Computed values

PdCo2NiO4 (space group P2/m), -2.25% biaxial strain in (100), no Poisson relaxation by DFT (PBE) (remark: doubtful) => electronic DOS in a window of about ±0.2 eV centered on the Fermi energy 0.235 states/eV per atom
IrAgCd4Al2 (space group R3m), at 5 gigapascals by PET-OMat-S (machine-learned potential) => volume per atom 19.1 Å^3/atom
KCoGe2O6 (space group C2/c) by DFT (r2SCAN) => maximum site-projected spin moment 3.030 μ_B
YScIn2N4 (space group Cm), (100) plane strained biaxially by -1% by DFT (LDA) => theoretical minimum direct band gap 1.372 eV